| formula | symmetry | system | expt. | method | remark | result |
|---|---|---|---|---|---|---|
| cubic Sr2FeNiO6 | No. 225 | Cu_Fe defect, sublattice concentration 1/4 | - | r²SCAN | - | unit cell dimension a 7.598 angstrom; mean dopant–neighbour distance over the 6 closest atoms 1.931 angstrom; ΔV/V (per-atom volumes) 0.246 % |
| GdRu3B2 | P6/mmm | N substituting for B, 1 in 12 | - | MACE-MPA-0 (machine-learned potential) | - | ΔE_sub 0.73 eV |
| NbW2MoS8 | Imm2 | neutral S vacancy (site 3 of 4), 24-atom cell, from the pure elements | - | MACE-MPA-0 (machine-learned potential) | doubtful: it includes the strain energy of another functional's geometry | formation energy 3.02 eV |
| triclinic Ti2CN | No. 2 | Si_C defect (site 1 of 2), sublattice concentration 1/6 | - | r²SCAN | - | unit cell dimension a 3.071 angstrom; unit-cell parameter b 5.330 angstrom; c-axis length 8.124 angstrom; mean dopant–neighbour distance over the 6 closest atoms 2.315 angstrom; ΔV/V (per-atom volumes) 4.844 % |
| monoclinic Ti4RuNi3Si4 | No. 6 | neutral Ru_Ti defect (site 1 of 4), 24-atom cell, μi = μi(pure element) | - | PET-OMAD-S (machine-learned potential) | - | formation energy 1.06 eV |
| tetragonal Ga3Al3N4P2 | No. 115 | - | - | PBEsol | - | theoretical largest Eg near the Fermi energy 0.312 eV; theoretical energy gap between occupied and unoccupied states 0.312 eV |
| orthorhombic La3GeS2 | No. 71 | - | - | HSE06 | doubtful: it includes the strain energy of another functional's geometry | formation energy per atom -1.95 eV/atom |
| tetragonal ordered ZnS0.25Se0.75 | No. 121 | neutral Vac_Se defect (site 2 of 2), 32-atom cell, μi = μi(pure element) | - | LAK | doubtful: it includes the strain energy of another functional's geometry | formation energy 3.52 eV |
| trigonal HfZr2Ta3N6 | No. 156 | Na_Ta defect (site 1 of 3), sublattice concentration 1/12 | - | HSE06 | - | electronic density of states near the Fermi level (within about 0.4 eV) 0.198 states/eV per atom |
| orthorhombic ordered Ba0.375Sr0.625S | No. 38 | - | - | PBEsol | - | mixing energy relative to BaS and SrS in the P63/mmc structure 19.62 meV atom⁻¹ |
| rhombohedral TaW4S9Te | No. 160 | - | - | HSE06 | - | electronic density of states near the Fermi level (within about 0.4 eV) 0.132 states/eV per atom |
| cubic Hf2Rh6C | No. 225 | (1 1 1) slab, thickness t = 9.2 Å | - | HSE06 | - | theoretical bandgap energy 0.00 eV |
| Sc2Sb | - | (101) slab, roughly 7 angstroms thick | - | PBEsol | - | theoretical bandgap energy 0.00 eV |
| rhombohedral InAu2Sb | No. 166 | (11-20) slab, thickness t = 10.4 Å | - | HISS | - | theoretical bandgap energy 0.00 eV |
| tetragonal Ca2Pd4AgSb3 | No. 115 | - | - | MACE-MPA-0 (machine-learned potential) | - | formation energy per atom -0.67 eV/atom |
| cubic ordered Rb0.5K0.5Cl | No. 225 | - | Rb0.5K0.5Cl (alloy, rock salt, Fm-3m): density 2.434 g/cm³ (300 K, X-ray density) | HSE06 | - | unit cell dimension a 7.791 angstrom; ρ_calc 2.745 g/cc; average nearest-neighbor distance ⟨dNN⟩ 3.374 angstrom; separation of the closest pair of atoms 3.374 angstrom |
| tetragonal InAu7Ge2 | No. 139 | (1 0 0) slab, thickness t = 6.5 Å | - | HSE06 | - | electronic density of states near the Fermi level (within about 0.2 eV) 0.358 states/eV per atom |
| triclinic MgBeCd2Te4 | No. 1 | As_Te defect (site 1 of 4), sublattice concentration 1/16 | - | PBEsol | - | ΔE_sub 1.47 eV |
| monoclinic BiSBr | No. 11 | free-standing 2D crystal, number of layers: 2 | - | HISS | - | effective mass of electrons 0.28 m_e |
| orthorhombic MnPt6Zn5 | No. 65 | (0 1 0) slab, thickness t = 18.1 Å | - | r²SCAN | not the ground state | electronic density of states near the Fermi level (within about 0.2 eV) 0.276 states/eV per atom; spin polarization near the Fermi level -4.75 %; largest on-site spin moment 4.147 μ_B |
| Ag3Al7 | - | (110) slab, t_film ≈ 12 Å, surface ∥ parent {551}_cubic | - | HSE06 | - | electronic density of states near the Fermi level (within about 0.2 eV) 0.318 states/eV per atom |
| LaPtSiGe | Amm2 | - | - | PET-OMat-S (machine-learned potential) | - | compression modulus 103 GPa |
| La2GaAl7 | P-4m2 | neutral Ga-on-La antisite, 30-atom cell, from the pure elements | - | PET-MAD-S 1.6 (machine-learned potential) | - | formation energy 3.82 eV |
| monoclinic Sn3Ge5Se2Te6 | No. 8 | neutral Vac_Sn defect (site 3 of 3), 48-atom cell, μi = μi(pure element) | - | r²SCAN | - | formation energy 0.67 eV |